With r²SCAN+rVV10, we obtain for tricarbonyl(trimethylenemethane)ruthenium adsorbed on bare TiC(100) (1.21 nm² cell) (remark: a lower, reacted state exists) a shortest C(molecule)–C(surface) distance of 1.40 Å, a d_min(O_molecule–Ti_surface) of 2.09 Å, a d_min(C_molecule–Ti_surface) of 2.32 Å, a maximum adsorption-induced C–O bond stretching in the molecule of 13 % and a net Bader charge of the adsorbed molecule of -1.04 e.